Computed values

monoclinic RhCuSe4 (P2/m)
functional: PET-OMat-S (machine-learned potential)
formation enthalpy: -0.3 eV per atom